First-principles data

Calculations on gaseous CuCl(thf) (name: chloro(tetrahydrofuran)copper) with CCSD(T)//ωB97X-D3(BJ) (remark: not checked against measurements) yield an IP_ad of 8.69 eV, an electron affinity (adiabatic, anion in loosely held pieces) of 0.04 eV and a vertical detachment energy (VDE) of the anion as a loosely bound fragment complex of 1.72 eV.
Calculations on gaseous [MgF2]2 (name: magnesium difluoride dimer) with CCSD(T)//ωB97X-D3(BJ) (remark: not checked against measurements) yield an IP_ad of 12.36 eV, a VEA of 0.51 eV, an adiabatic EA (anion rearranges during geometry optimization) of 1.33 eV and a vertical detachment energy (VDE) of the structurally rearranged anion of 2.37 eV.
With CCSD(T)//ωB97X-D3(BJ), we obtain for gaseous AlCl2(NEt2) (name: dichloro(diethylamido)aluminium) (remark: not checked against measurements) an IP_ad of 8.23 eV, an adiabatic electron affinity (AEA) of 0.69 eV and a vertical detachment energy of the anion of 1.80 eV.
With ωB97M-V//ωB97X-D3(BJ), we obtain for gaseous Cr(C2H4)(CO)5 (name: pentacarbonyl(ethylene)chromium) (remark: not checked against measurements; far from the other functionals; the double hybrid and the other functionals disagree) an IP_ad of 7.19 eV.
Calculations on gaseous Zr(vinyl)(NMe2)2 (name: bis(dimethylamido)(vinyl)zirconium) with ωB97M-V//ωB97X-D3(BJ) (remark: not checked against measurements) yield an IP_ad of 5.33 eV.
Calculations on gaseous MnCp(PF3) (name: (cyclopentadienyl)(trifluorophosphine)manganese) with ωB97M-V//ωB97X-D3(BJ) (remark: not checked against measurements) yield an IP_ad of 6.00 eV.
With ωB97M-V//ωB97X-D3(BJ), we obtain for gaseous Mg(hfac) (name: (hexafluoroacetylacetonato)magnesium) (remark: not checked against measurements) an IP_ad of 6.64 eV.
With ωB97M-V//ωB97X-D3(BJ), we obtain for gaseous Fe(CO)3(py) (name: tricarbonyl(pyridine)iron) (remark: not checked against measurements; a ground state's spin is unsure) an IP_ad of 5.82 eV.
With ωB97M-V//ωB97X-D3(BJ), we obtain for gaseous NbF4(OMe2) (name: (dimethyl ether)tetrafluoroniobium) (remark: not checked against measurements) an IP_ad of 7.07 eV.